DFT results

- GeSi3 in R-3: LDA density of states within about 0.2 eV of the Fermi level 0.117 states/eV per atom
- Ta3In3Al2 in P-62m: PBEsol density of states within about 0.2 eV of the Fermi level 0.489 states/eV per atom, shear modulus (Hill average) 46.22 GPa, Young's modulus (Hill average) 123.9 GPa, elastic constant C11 151.4 GPa, elastic constant C12 108.0 GPa, elastic constant C13 105.8 GPa
- Al₃CoPt₂Ti₃ in P6̄2m, No. 189: r2SCAN density of states within about 0.2 eV of the Fermi level 0.427 states/eV per atom
- Al₅As₂N₂P in R3m, No. 160: HSE06 density of states within about 0.2 eV of the Fermi level 0.025 states/eV per atom
- C15 Co₂La: PBEsol+SOC density of states within about 0.2 eV of the Fermi level 1.350 states/eV per atom, largest spin moment on one atom 0.768 μB, largest orbital moment on one atom, in size 0.067 μB
- TaAu3 in P63/mmc: r2SCAN density of states within about 0.2 eV of the Fermi level 0.740 states/eV per atom
- CuHfRh₂ in P4/mmm, No. 123: HSE06 density of states within about 0.2 eV of the Fermi level 0.445 states/eV per atom, mean Fermi velocity 5.003 10⁵ m/s, shear modulus (Hill average) 92.29 GPa, Young's modulus (Hill average) 240.5 GPa, elastic constant C11 294.2 GPa, elastic constant C12 139.5 GPa
- Mn2Ge in P63/mmc, +1.5% shear strain between [0001] and [11-20]: r2SCAN+rVV10 density of states within about 0.2 eV of the Fermi level 0.468 states/eV per atom, spin polarisation near the Fermi level -14.12 %, largest spin moment on one atom 3.420 μB, energy relative to the unstrained cell 0.563 meV/atom, shear stress 0.882 GPa
- TiTaN2 in P-3m1: optB88-vdW density of states within about 0.2 eV of the Fermi level 0.569 states/eV per atom, mean Fermi velocity 3.386 10⁵ m/s
- Ta3HfC4 in Pmmm: SOGGA density of states within about 0.2 eV of the Fermi level 0.312 states/eV per atom
- CTa₂Zr in P6₃/mmc, No. 194: r2SCAN+SOC density of states within about 0.2 eV of the Fermi level 0.899 states/eV per atom
- AuCu₂Mg in I4/mmm, No. 139: HSE06 density of states within about 0.2 eV of the Fermi level 0.239 states/eV per atom, mean Fermi velocity 13.86 10⁵ m/s
- MgOSr₃ in Pm3̄m, No. 221: WC density of states within about 0.2 eV of the Fermi level 0.758 states/eV per atom
- AgCu in Pm3̄m, No. 221: LAK density of states within about 0.2 eV of the Fermi level 0.298 states/eV per atom
- Ta₅V in Cmmm, No. 65, biaxially strained by +0.75% in the (010) plane: HSE06 density of states within about 0.2 eV of the Fermi level 1.036 states/eV per atom, energy relative to the unstrained cell 1.507 meV/atom, mean in-plane stress, positive in tension 1.663 GPa
- MoCu2 in I4/mmm: HISS+SOC density of states within about 0.2 eV of the Fermi level 0.475 states/eV per atom, mean Fermi velocity 6.002 10⁵ m/s
- GaMgPdY in F4̄3m, No. 216: BEEF-vdW density of states within about 0.2 eV of the Fermi level 0.512 states/eV per atom, mean Fermi velocity 6.172 10⁵ m/s
- Au₂Ba₂Sn in Immm, No. 71: r2SCAN density of states within about 0.2 eV of the Fermi level 0.289 states/eV per atom
- S₆SnTaZr in P3m1, No. 156: SOGGA density of states within about 0.2 eV of the Fermi level 0.284 states/eV per atom
- Ta2Ru in I4/mmm: BLYP density of states within about 0.2 eV of the Fermi level 0.953 states/eV per atom, mean Fermi velocity 3.690 10⁵ m/s, Drude plasma energy (mean over directions) 5.428 eV, Drude plasma energy (in the basal plane) 5.810 eV, Drude plasma energy (along c) 4.568 eV, resistivity times mean free path, ρλ (mean over directions) 8.357 10⁻¹⁶ Ω m²
- Si2GeSn in P3m1, -2% biaxial strain in the (10-10) plane: HSE06 density of states within about 0.2 eV of the Fermi level 0.059 states/eV per atom
- Ge₂MnSe₄ in R3̄m, No. 166, at 3 GPa: rVV10 density of states within about 0.2 eV of the Fermi level 0.415 states/eV per atom, spin polarisation near the Fermi level -35.71 %, largest spin moment on one atom 2.818 μB
- CoTa₂W₂ in I4/mmm, No. 139: HSE06 (remark: not the ground state) density of states within about 0.2 eV of the Fermi level 0.348 states/eV per atom, spin polarisation near the Fermi level 41.70 %, largest spin moment on one atom 1.932 μB
- Pd8Te in I4/mmm: optB88-vdW density of states within about 0.2 eV of the Fermi level 1.056 states/eV per atom